Relaxed structures from a DFT study of As on Si's site at the C core of the 90° Shockley partial in SiC (F-43m)

They can include metastable forms and reference structures, such as a clean host or a free molecule. Learned potentials proposed many of the starting structures, and made any amorphous part.

The defect in the dipole's cell (AsC288Si287, charge -1), relaxed in r2SCAN:
576
Lattice="15.0888 -15.1411 0.0158 16.9147 15.1411 -0.0209 0 0 12.3218" pbc="T T T"
C 8.443 -7.878 0.015
C 15.641 -5.366 0.005
C 20.923 -5.38 0.006
Si 22.693 -4.792 0.021
Si 6.603 -4.693 0.01
Si 17.425 -4.733 0.003
C 22.749 -2.899 0.024
C 27.846 -2.919 0.006
C 6.526 -2.801 0.005
C 17.535 -2.846 0.001
Si 2.876 -2.195 0.01
Si 14.034 -2.2 0.002
C 2.615 -0.308 0.031
C 14.298 -0.316 0.003
Si 0.812 0.322 0.002
Si 6.053 0.361 0.015
C 16.284 2.212 -0.002
C 27.269 2.161 0
Si 18.081 2.844 -0.006
Si 23.524 2.783 0.035
Si 12.83 2.894 0
C 18.158 4.736 0
C 23.55 4.694 0.025
C 12.87 4.763 0.005
Si 25.352 5.342 0
Si 14.634 5.373 0.002
Si 19.95 5.358 0.003
C 9.339 7.241 -0.003
C 14.638 7.255 0.006
C 19.969 7.257 0.001
Si 11.104 7.848 0.019
Si 16.403 7.886 -0.001
Si 21.757 7.893 0.005
C 11.081 9.715 0.048
C 16.364 9.775 -0.005
C 21.733 9.794 -0.005
Si 12.829 10.35 0.005
Si 18.13 10.409 -0.008
C 18.03 12.299 -0.016
Si 10.919 0.494 0.138
Si 24.518 -2.347 0.165
C 25.101 -0.502 0.587
Si 8.82 0.501 1.164
C 26.599 -0.497 1.305
C 9.411 -2.734 1.448
C 13.052 -12.935 1.544
Si 14.816 -12.293 1.548
C 14.736 -10.407 1.547
C 20.03 -10.367 1.53
Si 11.135 -9.796 1.549
Si 16.504 -9.769 1.546
C 11.129 -7.885 1.545
C 16.488 -7.886 1.545
C 21.774 -7.882 1.537
Si 12.929 -7.25 1.547
Si 23.544 -7.297 1.55
Si 18.256 -7.249 1.543
C 12.965 -5.354 1.547
C 18.286 -5.371 1.543
C 7.551 -5.296 1.546
Si 20.056 -4.757 1.546
Si 9.37 -4.66 1.508
Si 14.77 -4.729 1.545
C 20.141 -2.871 1.54
C 14.878 -2.84 1.547
Si 11.342 -2.152 1.525
Si 16.691 -2.205 1.54
C 22.132 -0.383 1.492
C 16.94 -0.319 1.526
Si 18.754 0.314 1.497
Si 30.176 0.313 1.509
C 3.26 2.229 1.532
C 13.653 2.219 1.541
C 18.965 2.202 1.529
C 8.451 2.317 1.465
Si 26.299 2.75 1.546
Si 15.431 2.847 1.54
Si 20.788 2.812 1.532
Si 4.983 2.904 1.515
Si 10.205 2.943 1.524
C 15.5 4.737 1.542
C 20.85 4.714 1.542
C 26.244 4.673 1.536
C 10.222 4.794 1.538
Si 6.696 5.401 1.507
Si 11.993 5.377 1.544
Si 17.279 5.367 1.54
C 17.293 7.261 1.54
C 22.668 7.258 1.547
Si 13.75 7.869 1.547
Si 19.073 7.892 1.54
C 13.714 9.748 1.549
C 19.042 9.79 1.535
Si 15.465 10.393 1.536
Si 20.823 10.432 1.534
C 15.37 12.28 1.523
Si 17.111 12.93 1.522
C 16.887 14.821 1.517
Si 7.545 -7.226 1.557
C 23.539 -5.446 1.559
Si 25.289 -4.845 1.627
C 3.825 -2.811 1.554
Si 21.91 -2.298 1.555
Si 26.971 -2.337 1.555
Si 5.613 -2.143 1.567
C 5.337 -0.256 1.612
C 11.762 -0.299 1.59
Si 3.482 0.344 1.562
Si 13.508 0.326 1.56
Si 22.651 5.34 1.565
C 11.99 7.242 1.557
C 25.261 -2.992 1.717
C 24.381 2.173 1.65
As 23.92 0.247 1.876
C 9.097 -0.277 2.893
Si 8.605 -2.105 3.021
C 29.278 -0.337 3.008
Si 21.306 0.28 3.037
Si 27.409 0.266 2.964
Si 7.581 2.946 3.013
C 7.58 4.801 3.041
C 15.714 -12.927 3.087
Si 17.465 -12.285 3.091
C 12.049 -10.422 3.087
C 17.393 -10.403 3.086
Si 13.834 -9.779 3.086
Si 19.148 -9.759 3.08
C 8.442 -7.881 3.094
C 13.821 -7.889 3.085
C 19.128 -7.889 3.082
Si 15.604 -7.255 3.084
Si 20.89 -7.275 3.08
Si 10.238 -7.226 3.083
C 15.641 -5.369 3.084
C 20.897 -5.418 3.085
C 10.258 -5.303 3.07
Si 22.66 -4.856 3.094
Si 12.081 -4.704 3.086
Si 17.424 -4.734 3.083
Si 6.655 -4.635 3.092
C 22.669 -3.026 3.091
C 17.53 -2.85 3.08
C 27.847 -2.904 3.103
C 12.165 -2.808 3.095
C 6.646 -2.668 3.091
Si 2.869 -2.197 3.087
Si 14.026 -2.193 3.09
Si 19.312 -2.226 3.079
C 2.623 -0.306 3.086
C 14.303 -0.312 3.111
C 19.54 -0.336 3.059
Si 0.824 0.324 3.069
Si 10.873 0.346 3.09
Si 16.106 0.32 3.086
C 11.019 2.238 3.059
C 16.291 2.211 3.078
C 21.659 2.16 3.097
C 27.243 2.163 3.061
C 5.823 2.352 3.067
Si 18.087 2.842 3.073
Si 29.037 2.824 3.059
Si 12.796 2.851 3.076
C 12.85 4.735 3.083
C 18.164 4.737 3.078
C 23.546 4.695 3.127
Si 25.352 5.338 3.086
Si 9.344 5.396 3.073
Si 14.624 5.36 3.082
Si 19.957 5.362 3.082
C 14.631 7.244 3.085
C 9.338 7.252 3.083
C 19.979 7.268 3.079
Si 11.108 7.843 3.103
Si 16.399 7.881 3.08
Si 21.771 7.909 3.083
C 11.089 9.699 3.131
C 16.361 9.771 3.076
C 21.764 9.832 3.074
Si 12.828 10.353 3.095
Si 18.126 10.406 3.073
C 18.026 12.297 3.063
Si 14.467 12.914 3.055
Si 6.017 0.501 3.214
Si 23.514 2.791 3.203
Si 24.351 -2.382 3.278
C 23.817 -0.556 3.812
Si 8.111 0.509 4.249
C 22.307 -0.509 4.403
C 26.728 -0.382 4.543
C 8.44 2.32 4.548
C 13.036 -12.939 4.62
Si 14.809 -12.298 4.626
C 14.732 -10.411 4.627
C 20.028 -10.364 4.63
Si 11.148 -9.777 4.629
Si 16.502 -9.772 4.626
C 11.138 -7.874 4.622
C 16.485 -7.889 4.625
C 21.775 -7.881 4.621
Si 18.253 -7.253 4.623
Si 23.544 -7.287 4.638
Si 7.545 -7.227 4.636
Si 12.933 -7.247 4.623
C 12.969 -5.355 4.621
C 18.281 -5.377 4.624
C 23.541 -5.43 4.646
C 7.551 -5.299 4.631
Si 20.05 -4.768 4.624
Si 9.367 -4.663 4.621
Si 14.772 -4.73 4.624
C 20.126 -2.894 4.621
C 3.808 -2.829 4.622
C 14.884 -2.845 4.624
C 9.404 -2.735 4.619
Si 21.888 -2.339 4.615
Si 26.959 -2.276 4.633
Si 16.693 -2.205 4.621
Si 5.578 -2.145 4.627
C 16.94 -0.32 4.622
Si 3.42 0.336 4.645
Si 13.444 0.337 4.646
Si 18.732 0.317 4.608
Si 30.155 0.31 4.569
C 3.253 2.229 4.621
C 13.642 2.221 4.62
C 18.952 2.207 4.617
Si 15.429 2.844 4.617
Si 20.768 2.827 4.624
Si 26.337 2.814 4.634
Si 4.979 2.91 4.619
Si 10.199 2.898 4.598
C 15.498 4.735 4.621
C 20.843 4.726 4.626
C 26.277 4.713 4.619
C 10.217 4.766 4.609
Si 6.698 5.399 4.593
Si 11.987 5.366 4.626
Si 17.278 5.364 4.619
C 11.988 7.235 4.638
C 17.292 7.257 4.619
C 22.665 7.265 4.629
Si 13.75 7.863 4.627
Si 19.072 7.887 4.619
C 13.716 9.74 4.628
C 19.038 9.782 4.613
Si 15.464 10.394 4.615
Si 20.817 10.423 4.613
C 15.369 12.286 4.601
Si 17.111 12.931 4.601
C 16.888 14.824 4.582
Si 25.298 -4.836 4.688
C 25.277 -2.98 4.748
Si 11.3 -2.155 4.651
C 5.164 -0.282 4.681
C 11.58 -0.27 4.693
C 24.552 2.141 4.733
Si 22.644 5.351 4.65
Si 24.998 0.272 4.98
C 7.826 -0.283 5.96
C 10.271 -5.329 6.15
Si 8.325 -2.137 6.093
C 19.634 -0.337 6.103
C 29.36 -0.34 6.123
Si 21.497 0.267 6.06
Si 27.569 0.264 6.08
C 21.688 2.162 6.137
C 5.874 2.257 6.144
Si 7.59 2.932 6.101
C 7.579 4.789 6.127
Si 9.346 5.384 6.148
C 18.03 12.3 6.145
Si 14.471 12.906 6.142
C 15.707 -12.927 6.169
Si 17.458 -12.284 6.171
C 12.052 -10.416 6.169
C 17.393 -10.398 6.167
Si 13.835 -9.776 6.169
Si 19.146 -9.741 6.162
C 8.442 -7.88 6.176
C 13.82 -7.885 6.166
C 19.133 -7.87 6.163
Si 15.604 -7.252 6.166
Si 20.901 -7.254 6.162
Si 10.24 -7.238 6.163
C 15.641 -5.367 6.166
C 20.922 -5.381 6.167
Si 22.692 -4.788 6.184
Si 6.603 -4.693 6.171
Si 12.091 -4.714 6.162
Si 17.425 -4.733 6.164
C 22.747 -2.9 6.185
C 27.844 -2.918 6.168
C 6.526 -2.801 6.166
C 12.196 -2.826 6.161
C 17.534 -2.846 6.162
Si 2.876 -2.195 6.171
Si 14.034 -2.2 6.163
Si 19.325 -2.219 6.155
C 2.615 -0.308 6.192
C 14.297 -0.316 6.164
Si 0.811 0.322 6.163
Si 16.095 0.322 6.153
Si 6.053 0.361 6.176
C 16.283 2.212 6.159
C 27.262 2.157 6.162
C 11.075 2.342 6.153
Si 18.081 2.844 6.156
Si 23.533 2.763 6.225
Si 29.042 2.833 6.152
Si 12.83 2.894 6.16
C 18.158 4.737 6.161
C 23.55 4.686 6.187
C 12.87 4.763 6.166
Si 25.35 5.338 6.165
Si 14.634 5.373 6.163
Si 19.95 5.358 6.165
C 9.339 7.241 6.158
C 14.638 7.254 6.166
C 19.969 7.257 6.162
Si 11.105 7.847 6.181
Si 16.403 7.886 6.16
Si 21.757 7.893 6.167
C 11.081 9.712 6.211
C 16.364 9.775 6.156
C 21.732 9.794 6.156
Si 12.828 10.351 6.167
Si 18.13 10.409 6.153
Si 24.516 -2.327 6.338
Si 10.919 0.494 6.299
C 25.059 -0.498 6.774
Si 8.82 0.501 7.325
C 26.593 -0.495 7.476
C 9.411 -2.734 7.609
C 8.451 2.317 7.626
C 13.049 -12.936 7.705
Si 14.813 -12.293 7.709
C 14.736 -10.407 7.708
C 20.03 -10.367 7.69
Si 11.13 -9.8 7.71
Si 16.504 -9.769 7.707
C 11.128 -7.887 7.706
C 16.488 -7.886 7.706
C 21.774 -7.881 7.698
Si 12.928 -7.251 7.708
Si 23.544 -7.295 7.711
Si 7.545 -7.227 7.718
Si 18.257 -7.248 7.704
C 12.964 -5.355 7.708
C 18.287 -5.369 7.704
C 23.539 -5.445 7.72
C 7.551 -5.296 7.707
Si 20.058 -4.751 7.707
Si 9.37 -4.66 7.669
Si 14.769 -4.729 7.706
C 20.145 -2.868 7.701
C 3.825 -2.811 7.715
C 14.878 -2.84 7.708
Si 21.914 -2.271 7.715
Si 26.965 -2.332 7.715
Si 11.342 -2.153 7.686
Si 16.691 -2.204 7.701
Si 5.613 -2.143 7.728
C 22.171 -0.38 7.652
C 16.939 -0.319 7.687
Si 3.482 0.344 7.723
Si 13.508 0.325 7.721
Si 18.756 0.314 7.66
Si 30.174 0.313 7.67
C 3.26 2.229 7.693
C 13.653 2.219 7.702
C 18.963 2.203 7.689
Si 26.265 2.734 7.711
Si 15.431 2.847 7.701
Si 20.788 2.81 7.694
Si 4.983 2.905 7.676
Si 10.205 2.943 7.685
C 15.5 4.737 7.703
C 20.849 4.714 7.703
C 26.243 4.668 7.698
C 10.222 4.794 7.699
Si 22.653 5.336 7.726
Si 6.697 5.402 7.668
Si 11.993 5.376 7.706
Si 17.278 5.367 7.701
C 11.99 7.242 7.718
C 17.293 7.261 7.701
C 22.668 7.256 7.708
Si 13.75 7.869 7.708
Si 19.073 7.892 7.7
C 13.714 9.749 7.709
C 19.042 9.79 7.696
Si 15.464 10.393 7.697
Si 20.823 10.433 7.695
C 15.37 12.28 7.684
Si 17.11 12.93 7.683
C 16.886 14.821 7.678
Si 25.288 -4.841 7.787
C 5.336 -0.256 7.773
C 11.762 -0.299 7.751
C 24.38 2.111 7.813
C 25.261 -2.995 7.879
Si 23.912 0.239 8.028
C 9.097 -0.277 9.054
Si 27.404 0.267 9.12
C 15.714 -12.926 9.248
C 12.048 -10.422 9.248
C 17.394 -10.402 9.247
Si 13.833 -9.779 9.247
Si 19.148 -9.758 9.241
C 13.821 -7.889 9.246
C 19.129 -7.887 9.243
Si 15.604 -7.254 9.245
Si 20.891 -7.272 9.24
Si 10.237 -7.227 9.243
C 15.642 -5.368 9.245
C 20.899 -5.415 9.246
C 10.258 -5.303 9.231
Si 12.081 -4.704 9.247
Si 17.426 -4.732 9.243
C 17.532 -2.849 9.241
Si 2.869 -2.197 9.248
Si 19.316 -2.221 9.238
Si 8.605 -2.105 9.182
C 2.623 -0.306 9.246
C 19.546 -0.333 9.218
C 29.277 -0.337 9.17
Si 0.824 0.324 9.229
Si 16.107 0.32 9.247
Si 21.331 0.274 9.177
C 11.019 2.238 9.221
C 16.291 2.211 9.239
C 27.24 2.164 9.223
C 5.823 2.352 9.228
Si 18.088 2.842 9.234
Si 29.032 2.823 9.218
Si 7.581 2.946 9.174
Si 12.796 2.851 9.237
C 12.85 4.735 9.245
C 18.163 4.737 9.239
C 7.58 4.801 9.202
Si 25.35 5.335 9.243
Si 9.344 5.397 9.234
Si 14.624 5.36 9.243
Si 19.957 5.362 9.242
C 14.631 7.244 9.246
C 9.338 7.252 9.243
C 19.979 7.268 9.24
Si 16.399 7.881 9.241
Si 21.772 7.908 9.243
C 16.361 9.771 9.237
C 21.763 9.832 9.235
Si 18.126 10.406 9.234
C 18.026 12.297 9.224
Si 14.466 12.915 9.216
Si 17.465 -12.284 9.252
C 8.442 -7.881 9.255
Si 22.662 -4.845 9.253
Si 6.655 -4.635 9.253
C 22.673 -3.017 9.251
C 27.848 -2.904 9.262
C 12.165 -2.808 9.256
C 6.646 -2.668 9.252
Si 14.027 -2.193 9.251
C 14.303 -0.312 9.273
Si 10.873 0.346 9.252
C 21.659 2.161 9.255
Si 23.523 2.769 9.337
C 23.547 4.688 9.286
Si 11.108 7.844 9.263
C 11.09 9.699 9.291
Si 12.827 10.354 9.255
Si 24.351 -2.347 9.428
Si 6.017 0.501 9.375
C 23.844 -0.514 9.89
Si 8.111 0.509 10.41
C 22.305 -0.499 10.565
C 26.734 -0.38 10.708
Si 30.156 0.31 10.728
C 8.44 2.32 10.709
C 16.889 14.824 10.743
C 13.038 -12.939 10.78
Si 14.809 -12.298 10.786
C 14.733 -10.41 10.788
C 20.029 -10.363 10.79
Si 11.149 -9.775 10.788
Si 16.503 -9.772 10.787
C 11.138 -7.873 10.783
C 16.485 -7.888 10.786
C 21.776 -7.88 10.781
Si 18.254 -7.252 10.783
Si 23.545 -7.285 10.798
Si 7.545 -7.227 10.796
Si 12.934 -7.246 10.784
C 12.969 -5.354 10.782
C 18.283 -5.375 10.785
C 23.542 -5.428 10.805
C 7.551 -5.299 10.792
Si 20.053 -4.764 10.783
Si 25.298 -4.832 10.845
Si 9.367 -4.663 10.782
Si 14.773 -4.729 10.785
C 20.131 -2.89 10.782
C 3.808 -2.829 10.783
C 14.885 -2.845 10.785
C 9.404 -2.735 10.78
Si 21.895 -2.326 10.77
Si 26.962 -2.276 10.791
Si 11.3 -2.155 10.812
Si 16.694 -2.204 10.781
Si 5.578 -2.145 10.788
C 5.164 -0.282 10.841
C 16.943 -0.32 10.783
Si 3.42 0.336 10.806
Si 13.444 0.337 10.807
Si 18.738 0.317 10.764
C 3.253 2.229 10.781
C 13.642 2.221 10.781
C 18.953 2.208 10.778
Si 15.429 2.844 10.778
Si 20.769 2.827 10.777
Si 26.34 2.818 10.792
Si 4.979 2.91 10.78
Si 10.199 2.898 10.759
C 15.498 4.735 10.782
C 20.843 4.726 10.787
C 26.278 4.715 10.78
C 10.217 4.766 10.769
Si 6.698 5.4 10.754
Si 11.987 5.366 10.787
Si 17.279 5.364 10.78
Si 22.644 5.351 10.803
C 11.988 7.235 10.799
C 17.292 7.257 10.78
C 22.665 7.265 10.789
Si 13.75 7.863 10.788
Si 19.072 7.887 10.78
C 13.717 9.74 10.788
C 19.038 9.782 10.774
Si 15.464 10.394 10.776
Si 20.817 10.423 10.773
C 15.369 12.286 10.762
Si 17.112 12.931 10.761
C 25.278 -2.974 10.9
C 11.58 -0.27 10.854
C 24.555 2.149 10.897
Si 24.991 0.279 11.084
C 7.826 -0.283 12.121
Si 21.494 0.271 12.189
Si 27.578 0.269 12.234
C 15.708 -12.927 12.33
Si 17.459 -12.283 12.332
C 12.054 -10.414 12.33
C 17.393 -10.398 12.328
Si 13.837 -9.774 12.329
Si 19.146 -9.741 12.323
C 13.821 -7.884 12.327
C 19.134 -7.869 12.324
Si 15.605 -7.252 12.327
Si 20.902 -7.254 12.322
Si 10.241 -7.237 12.323
C 10.272 -5.328 12.311
Si 12.092 -4.714 12.323
C 12.196 -2.826 12.322
Si 19.326 -2.22 12.312
Si 8.325 -2.137 12.254
C 19.638 -0.337 12.266
C 29.363 -0.34 12.284
Si 16.096 0.322 12.313
C 21.691 2.164 12.297
C 5.874 2.257 12.304
C 11.075 2.343 12.314
Si 29.049 2.836 12.312
Si 7.591 2.933 12.262
C 7.579 4.79 12.288
Si 9.346 5.384 12.308
Si 14.473 12.905 12.303
